Computed values

Calculations on Sr2Cu2NpS5 (space group C2/m) with DFT-r2SCAN yield a cell volume per atom of 21.7 A^3/atom.